Calculated properties

compound & space group & functional & cell volume per atom [A^3/atom] \\
\hline
RhMoNb6 & Pm-3 & r2SCAN & 17.4 \\
In3Pd4Y & P4/mmm & r2SCAN & 18.4 \\
SnInBa2 & P2_1/m & r2SCAN & 40.9 \\
GaCu2NiY & Imm2 & r2SCAN & 15.8 \\